crystal	space group	system	theory	remark	result	measured
tetragonal diiron boride	I4/mcm, #140	-	PBEsol	-	net moment 1.09 μB/atom	saturation moment per atom 1.27 μB (extrapolated to 0 K)
rhombohedral Ba4CaTe5(11-20) surface	R-3m, #166	7.2 Å thick film	PBEsol	-	ionization energy 3.70 eV	-
trigonal PtCu2Al2	P3m1, #156	-	r2SCAN-L	doubtful: it includes the strain energy of another functional's geometry	energy of formation -0.44 eV/atom	-
CaGe2	P-3m1	-	HSE06	-	density of states within about 0.4 eV of the Fermi level 0.168 states/eV per atom	-
monoclinic Ta2V2C3(001) surface	C2/m, #12	14.9 Å thick film	PBEsol	-	surface energy 2.58 J/m2	-
monoclinic AgMnBr3	C2/m, #12	-	PBEsol	-	lattice constant a 6.894 Å; lattice constant b 11.97 Å; lattice constant c 6.747 Å	-
Pd12AgSn3	P4/mmm	Pb substituting for Sn (site 1 of 2), 1 in 6	r2SCAN+SOC	-	density of states within about 0.4 eV of the Fermi level 0.638 states/eV per atom	-
Z-phase TaCrN	P4/nmm	(100) surface, 4.5 Å film	TM	doubtful	density of states within about 0.2 eV of the Fermi level 0.659 states/eV per atom; spin polarisation near the Fermi level 10.74 %; largest spin moment on one atom 2.252 μB	-
monoclinic Cs2In2As2O(110) surface	C2/m, #12	12.1 Å thick film	r²SCAN	-	ionization energy 3.40 eV	-
trigonal Mo4S7Te	P3m1, #156	Fe(Mo) (site 4 of 4), on 1 of 12 sublattice sites	r2SCAN+D3(BJ)	-	net spin moment of the cell 2.024 μB; largest spin moment on one atom 2.546 μB	-
orthorhombic CsFeF4	Pbcm, #57	Rb(Cs), on 1 of 4 sublattice sites	HSE06	not the ground state	calculated widest gap near the Fermi level 3.745 eV; calculated gap between filled and empty levels 3.745 eV; net spin moment of the cell 20 μB; largest spin moment on one atom 4.374 μB	-
SrGe2	R-3m	(11-20) surface, 8.2 Å film	r²SCAN	-	ionization energy 3.26 eV	-